formula, case, method, remark, result
non-crystalline In–Ga–Zn oxide with [In]:[Ga]:[Zn] = 3:1:1, "In atom (with a share of the trapped electrons; neighbours O at 2.12, 2.23, 2.25 and 2.28 Å; H at 2.03 Å; nearest metal Ga at 2.76 Å; 1.98 Å from the defect) at an O vacancy with one H 2.8 Å away (charge -1; as H on metal; the missing O was bonded to 3 In and 1 Ga; the metals nearest to the vacant site are Ga at 1.4 Å, In at 2.0 Å, In at 2.5 Å, In at 3.6 Å and Ga at 3.9 Å)", HSE06 on r²SCAN geometries, "such values missed their lab check, which had only other elements; a learned potential made the glass; metals trap two of the electrons, and in HSE06 such forms are almost never as stable as charge +1", quadrupole coupling C_Q of ¹¹⁵In 230 MHz; field-gradient asymmetry η 0.52
amorphous Ga-Zn mixed oxide with a molar Ga-to-Zn ratio of 1:1, "O atom (bonded to 1 Ga and 2 Zn at 1.82 to 2.00 Å), defect-free, quenched sample 8", LAK on r²SCAN geometries, such values missed their lab check; a learned potential made the glass, quadrupole coupling C_Q of ¹⁷O 5.20 MHz